Simulation summary

formula  symmetry  case  theory  maximum n-type thermoelectric figure of merit at 900 K (κL scaled from 300 K)
ScSb3Te6  No. 166  -  derived from AMSET without the carriers' screening of phonons (r2SCAN's bands fitted to HSE06's, with spin-orbit coupling), and from the phonons' Boltzmann equation (r2SCAN+rVV10)  1.579
RbLaS4  P4/nbm  -  derived from AMSET without the carriers' screening of phonons (r2SCAN's bands fitted to HSE06's, with spin-orbit coupling), and from the phonons' Boltzmann equation (r2SCAN)  1.273
LaInO3  No. 185  -  derived from AMSET without the carriers' screening of phonons (r2SCAN's bands fitted to HSE06's, with spin-orbit coupling), and from the phonons' Boltzmann equation (r2SCAN)  0.0512
rocksalt CaTe  -  -  derived from AMSET without the carriers' screening of phonons (r2SCAN's bands fitted to HSE06's, with spin-orbit coupling), and from the phonons' Boltzmann equation (r2SCAN+rVV10)  0.334
Cu2AlBS4  I-4  -  derived from AMSET without the carriers' screening of phonons (r2SCAN's bands fitted to HSE06's, with spin-orbit coupling), and from the phonons' Boltzmann equation (r2SCAN)  0.497
Bi4CdSe7  No. 11  temperature: 900, bands: hse06, carriers: electrons, doping: 19  derived from AMSET without the carriers' screening of phonons (r2SCAN's bands fitted to HSE06's, with spin-orbit coupling), and from the phonons' Boltzmann equation (r2SCAN+rVV10)  0.832
PbSiO3  R-3  -  derived from AMSET without the carriers' screening of phonons (r2SCAN's bands fitted to HSE06's, with spin-orbit coupling), and from the phonons' Boltzmann equation (r2SCAN+rVV10)  0.115
Mg3In2Se6  No. 166  temperature: 900, bands: hse06, carriers: electrons, doping: 19  derived from AMSET without the carriers' screening of phonons (r2SCAN's bands fitted to HSE06's, with spin-orbit coupling), and from the phonons' Boltzmann equation (r2SCAN+rVV10)  0.196
CaMgS2  R-3m  -  derived from AMSET without the carriers' screening of phonons (r2SCAN's bands fitted to HSE06's, with spin-orbit coupling), and from the phonons' Boltzmann equation (r2SCAN)  0.283
ZnAl2O4 spinel  Fd-3m  -  derived from AMSET without the carriers' screening of phonons (r2SCAN's bands fitted to HSE06's, with spin-orbit coupling), and from the phonons' Boltzmann equation (r2SCAN)  0.0207
La4In4O11  No. 1  -  derived from AMSET without the carriers' screening of phonons (r2SCAN's bands fitted to HSE06's, with spin-orbit coupling), and from the phonons' Boltzmann equation (r2SCAN)  0.217
Mg4TeSe3  Pmn21  temperature: 900, bands: hse06, carriers: electrons, doping: 19  derived from AMSET without the carriers' screening of phonons (r2SCAN's bands fitted to HSE06's, with spin-orbit coupling), and from the phonons' Boltzmann equation (r2SCAN+rVV10)  0.124